DFT results

* Cs$_{2}$KInI$_{4}$ in P2/m: r2SCAN average K-site bond length (6 nearest neighbors) 3.578 Å
* KLa$_{2}$RuO$_{6}$ in C2/m: HSE06 (remark: not the ground state) average K-site bond length (6 nearest neighbors) 2.632 Å